Simulation summary

PBE0-D3(BJ) predicts that the gas-phase reaction AlMe2(CH2tBu) → AlMe2 + CH2tBu (remark: not checked against measurements) has a bond dissociation enthalpy (BDE) at 298 K of 314.0 kJ/mol and a reaction entropy at 298 K and 1 bar of 185 J/(mol K).
PBE0-D3(BJ) gives the gas-phase reaction SiF3(NMe2) → SiF2(NMe2) + F a bond dissociation enthalpy (BDE) at 298 K of 650.2 kJ/mol and a reaction entropy at 298 K and 1 bar of 145 J/(mol K).
PBE0-D3(BJ) gives the gas-phase reaction ZnMe(tBu) → ZnMe + tBu (remark: the same calculation in ωB97M-V missed its lab check) a bond dissociation enthalpy (BDE) at 298 K of 229.8 kJ/mol and a reaction entropy at 298 K and 1 bar of 177 J/(mol K).
r2SCAN-D4//PBE0-D3(BJ) gives the gas-phase reaction SnH3(SH) → SnH3 + SH (remark: not checked against measurements) a bond dissociation enthalpy (BDE) at 298 K of 295.8 kJ/mol.
PBE0-D3(BJ) gives the gas-phase reaction GaF3(C2H4) → GaF3 + C2H4 (remark: this method missed its lab check) a bond dissociation enthalpy (BDE) at 298 K of 67.6 kJ/mol and a reaction entropy at 298 K and 1 bar of 124 J/(mol K).
PBE0-D3(BJ) predicts that the gas-phase reaction CoCl2(NHMe2) → CoCl2 + HNMe2 (remark: this method missed its lab check) has a bond dissociation enthalpy (BDE) at 298 K of 122.7 kJ/mol and a reaction entropy at 298 K and 1 bar of 140 J/(mol K).
CCSD(T)//PBE0-D3(BJ) gives the gas-phase reaction WI2 → WI + I a bond dissociation enthalpy (BDE) at 298 K of 306.7 kJ/mol.
ωB97M(2)//PBE0-D3(BJ) predicts that the gas-phase reaction AgCl(C2Me2) → AgCl + butyne (C2Me2: 2-butyne, butyne: 2-butyne) (remark: not checked against measurements) has a bond dissociation enthalpy (BDE) at 298 K of 119.9 kJ/mol.
CCSD(T)//PBE0-D3(BJ) predicts that the gas-phase reaction BH2(NEt2) → BH2 + NEt2 (remark: not checked against measurements) has a bond dissociation enthalpy (BDE) at 298 K of 547.9 kJ/mol.
ωB97M(2)//PBE0-D3(BJ) predicts that the gas-phase reaction YCl3 → YCl2 + Cl (remark: not checked against measurements) has a bond dissociation enthalpy (BDE) at 298 K of 507.1 kJ/mol.
r2SCAN-D4//PBE0-D3(BJ) gives the gas-phase reaction TiCp2Cl2 → TiCp2Cl + Cl a bond dissociation enthalpy (BDE) at 298 K of 324.6 kJ/mol.
PBE0-D3(BJ) predicts that the gas-phase reaction AlH2I → AlH2 + I (remark: not checked against measurements) has a bond dissociation enthalpy (BDE) at 298 K of 344.0 kJ/mol and a reaction entropy at 298 K and 1 bar of 121 J/(mol K).
ωB97M-V//PBE0-D3(BJ) predicts that the gas-phase reaction ZrCl3(NHMe) → ZrCl3 + NHMe (remark: not checked against measurements) has a bond dissociation enthalpy (BDE) at 298 K of 389.6 kJ/mol, a ΔG_rxn at 298 K and 1 bar of 341 kJ/mol, a ΔG_rxn at 500 K and 1 bar of 306 kJ/mol and a ΔG_rxn at 700 K and 1 bar of 272 kJ/mol.
ωB97M(2)//PBE0-D3(BJ) gives the gas-phase reaction Nb(NtBu)(NH2)3 → Nb(NtBu)(NH2)2 + NH2 (remark: not checked against measurements) a bond dissociation enthalpy (BDE) at 298 K of 396.1 kJ/mol.
r2SCAN-D4//PBE0-D3(BJ) gives the gas-phase reaction RuF6 → RuF5 + F (remark: not checked against measurements) a bond dissociation enthalpy (BDE) at 298 K of 237.0 kJ/mol.
r2SCAN-D4//PBE0-D3(BJ) gives the gas-phase reaction Fe(C6H6)(C4H6) → Fe(C6H6) + butadiene (C4H6: butadiene) (remark: not checked against measurements; the functionals disagree widely) a bond dissociation enthalpy (BDE) at 298 K of 265.8 kJ/mol.
CCSD(T)//PBE0-D3(BJ) gives the gas-phase reaction InCl2(dmae) → InCl2 + dmae (dmae: 2-dimethylaminoethoxo) (remark: not checked against measurements) a bond dissociation enthalpy (BDE) at 298 K of 408.4 kJ/mol.
r2SCAN-D4//PBE0-D3(BJ) predicts that the gas-phase reaction Hf(NH2)(OMe)3 → Hf(NH2)(OMe)2 + OMe (remark: not checked against measurements) has a bond dissociation enthalpy (BDE) at 298 K of 459.5 kJ/mol.
ωB97M(2)//PBE0-D3(BJ) predicts that the gas-phase reaction In(CF3)3 → In(CF3)2 + CF3 (remark: not checked against measurements) has a bond dissociation enthalpy (BDE) at 298 K of 243.1 kJ/mol.
r2SCAN-D4//PBE0-D3(BJ) gives the gas-phase reaction InH2Br → InHBr + H (remark: not checked against measurements) a bond dissociation enthalpy (BDE) at 298 K of 274.9 kJ/mol.
PBE0-D3(BJ) gives the gas-phase reaction Zr(MeCp)(NMe2)3 → Zr(MeCp)(NMe2)2 + NMe2 (remark: not checked against measurements) a bond dissociation enthalpy (BDE) at 298 K of 332.5 kJ/mol and a reaction entropy at 298 K and 1 bar of 197 J/(mol K).
ωB97M-V//PBE0-D3(BJ) gives the gas-phase reaction Cd(NEtMe)2 → Cd(NEtMe) + NEtMe (remark: not checked against measurements; unsure, as CCSD(T) disagrees) a bond dissociation enthalpy (BDE) at 298 K of 232.0 kJ/mol, a ΔG_rxn at 298 K and 1 bar of 172 kJ/mol, a ΔG_rxn at 500 K and 1 bar of 130 kJ/mol and a ΔG_rxn at 700 K and 1 bar of 87 kJ/mol.
ωB97M-V//PBE0-D3(BJ) predicts that the gas-phase reaction Hf(OMe)4(PMe3) → Hf(OMe)4 + PMe3 (remark: not checked against measurements) has a bond dissociation enthalpy (BDE) at 298 K of 47.2 kJ/mol, a ΔG_rxn at 298 K and 1 bar of 5 kJ/mol, a ΔG_rxn at 500 K and 1 bar of -27 kJ/mol and a ΔG_rxn at 700 K and 1 bar of -57 kJ/mol.
ωB97M(2)//PBE0-D3(BJ) predicts that the gas-phase reaction RhCp(CO)(NCMe) → RhCp(NCMe) + CO (NCMe: acetonitrile) (remark: not checked against measurements) has a bond dissociation enthalpy (BDE) at 298 K of 231.9 kJ/mol.